Q: What does r2SCAN give for the iron aluminum selenide FeAl2Se4 [I-4]?
A: The mean Bader charge (Fe) is 0.98 e, the mean Bader charge (Al) is 2.22 e and the mean Bader charge (Se) is -1.35 e.

Task: estimate the r2SCAN result for intermetallic Ba4IrGa3 [Pmm2].
Answer: mean Bader charge (Ba) 1.09 e, mean Bader charge (Ir) -1.74 e and mean Bader charge (Ga) -0.87 e

Q: What does r2SCAN give for bcc Fe [Im-3m]?
A: The mean Bader charge (Fe) is 0.00 e.

Task: estimate the r2SCAN+rVV10 result for the thallium barium tin selenide Tl2BaSn2Se4 [C2/m].
Answer: mean Bader charge (Tl) 0.52 e, mean Bader charge (Ba) 1.41 e, mean Bader charge (Sn) 0.72 e and mean Bader charge (Se) -0.97 e

Q: What does r2SCAN give for the strontium magnesium zinc fluoride SrMgZn2F8 [Cmmm]?
A: The mean Bader charge (Sr) is 1.72 e, the mean Bader charge (Mg) is 1.80 e, the mean Bader charge (Zn) is 1.52 e and the mean Bader charge (F) is -0.82 e.

Task: estimate the r2SCAN result for intermetallic RhCu5Zn6 [Cmmm].
Answer: mean Bader charge (Rh) -0.66 e, mean Bader charge (Cu) -0.12 e and mean Bader charge (Zn) 0.21 e

Q: What does r2SCAN+rVV10 give for C12H12CuN10O6 [P-1]?
A: The mean Bader charge (Cu) is 1.18 e, the mean Bader charge (C) is 0.23 e, the mean Bader charge (O) is -0.56 e, the mean Bader charge (N) is -0.18 e and the mean Bader charge (H) is 0.10 e.

Task: estimate the r2SCAN result for ZnSnP4O12 [C2/c].
Answer: mean Bader charge (Zn) 1.49 e, mean Bader charge (Sn) 1.64 e, mean Bader charge (P) 3.87 e and mean Bader charge (O) -1.55 e